{"formula": "BaAu5", "sg": "F-43m", "xc": "DFT-r2SCAN", "N(E) within ~0.2 eV of E_F [states/eV per atom]": 0.452, "direction-averaged ω_p [eV]": 3.954, "mean ρ_0 × λ over crystal directions [10⁻¹⁶ Ω m²]": 22.26}
{"formula": "RhRu", "sg": "Pm-3m", "xc": "MS-PBEl", "remark": "doubtful", "E_form [eV/atom]": 0.55}
{"formula": "HgSn2Pb2Te5", "sg": "Cm, no. 8", "xc": "DFT-PBEsol", "remark": "without LO-TO splitting", "highest Γ-point phonon frequency [cm⁻¹]": 150}
{"formula": "PtAuAl4", "sg": "P4/mmm", "xc": "PET-MAD-S 1.6 (machine-learned potential)", "highest Γ-point phonon frequency of the simulation cell [cm⁻¹]": 316.2}
{"formula": "ZrSrSO6", "sg": "P312, no. 149", "xc": "DFT-PBEsol", "volume per atom [Å³/atom]": 13.0}
{"formula": "Al3PtBa", "sg": "I4mm, no. 107", "xc": "optPBE-vdW", "volume per atom [Å³/atom]": 22.6}
{"formula": "Zn2Hg4S3Se3", "sg": "P3m1, no. 156", "case": "-1.5% (0001) biaxial strain", "xc": "DFT-HSE06", "theoretical energy band gap [eV]": 0.39}
{"formula": "ZnSbTe", "sg": "Pmn21, no. 31", "xc": "AM05", "volume per atom [Å³/atom]": 25.7}
{"formula": "AlSiP", "sg": "Cm, no. 8", "xc": "AM05", "volume per atom [Å³/atom]": 20.5}
{"formula": "ZnMg3CsPAs2", "sg": "Pmm2, no. 25", "xc": "DFT-PBEsol", "remark": "doubtful: the cell is unstable against strain in DFT", "Hill-averaged shear modulus G_H [GPa]": 18.11, "modulus of elasticity (Hill average) [GPa]": 45.71, "ν_H": 0.262, "polycrystalline P-wave velocity [km s⁻¹]": 3.838, "aggregate shear-wave velocity V_S [km s⁻¹]": 2.181, "elastic Debye temperature θ_D [K]": 248.1}
{"formula": "LaAl2SiSn", "sg": "P3m1, no. 156", "xc": "DFT-r2SCAN", "remark": "doubtful: two programs disagree under PBEsol", "c-axis resistivity scaling figure of merit (ρ_0λ) [10⁻¹⁶ Ω m²]": 119.6}
{"formula": "4Hb-tantalum disulfide", "case": "-1% (0001) biaxial strain", "xc": "optB88-vdW", "N(E) within ~0.4 eV of E_F [states/eV per atom]": 0.536, "strain energy per atom [meV/atom]": 2.826, "avg. in-plane stress (+ = tension) [GPa]": -2.388}
{"formula": "KRb3Pt2H4", "sg": "P-4m2", "xc": "DFT-r2SCAN", "volume per atom [Å³/atom]": 26.1}
{"formula": "Ga2HgPdLa", "sg": "F222, no. 22", "xc": "DFT-r2SCAN", "volume per atom [Å³/atom]": 21.0}
{"formula": "Pb2InTaO6", "sg": "P4/mmm", "xc": "DFT-r2SCAN", "remark": "doubtful", "direction-averaged hole mass m_h (harmonic mean) [m_e]": 0.692}
{"formula": "AuPd3", "sg": "R-3m, no. 166", "xc": "DFT-HSE06", "volume per atom [Å³/atom]": 15.6}
{"formula": "CaICl (calcium chloride iodide)", "sg": "C2/m, no. 12", "xc": "r2SCAN+D3(BJ)", "remark": "doubtful", "direction-averaged hole mass m_h (harmonic mean) [m_e]": 1.061}
{"formula": "ZnBe2Se3", "sg": "Cc, no. 9", "xc": "DFT-r2SCAN", "remark": "without LO-TO splitting", "highest Γ-point phonon frequency [cm⁻¹]": 524}
{"formula": "TiTaN2", "sg": "Cmc21, no. 36", "xc": "BEEF-vdW", "volume per atom [Å³/atom]": 10.4}
{"formula": "Cd2Zn3Se3Te2", "sg": "R3m", "case": "-1% biaxial strain in the (11-20) plane", "xc": "DFT-r2SCAN", "a-axis length [Å]": 4.230, "cell length c [Å]": 52.05, "D_calc [g/cm³]": 5.587, "mean nearest-neighbour distance [Å]": 2.541, "smallest first-neighbour distance of tellurium [Å]": 2.609, "largest Te–ligand distance in the first coordination shell [Å]": 2.781}
{"formula": "KNaCdSn", "sg": "F-43m", "xc": "MS2", "N(E) within ~0.2 eV of E_F [states/eV per atom]": 0.124}
{"formula": "Sn3GaIn2Zn2Sr2", "sg": "C2, no. 5", "xc": "PET-OMat-S (machine-learned potential)", "lowest zone-centre optic mode frequency (negative when imaginary) [cm⁻¹]": 27.67}
{"formula": "Cu2MgSiS4", "sg": "I-42m, no. 121", "case": "+1.5% (001) biaxial strain", "xc": "DFT-PBEsol", "remark": "without LO-TO splitting", "highest Γ-point phonon frequency [cm⁻¹]": 490}
{"formula": "GaInY2N4", "sg": "Amm2, no. 38", "xc": "DFT-r2SCAN", "D_calc [g/cm³]": 5.514, "mean nearest-neighbour distance [Å]": 2.099, "a-axis length [Å]": 3.571, "length of lattice vector b [Å]": 7.156, "cell length c [Å]": 9.861, "mean interatomic distance between yttrium and its 4 nearest neighbouring atoms [Å]": 2.238}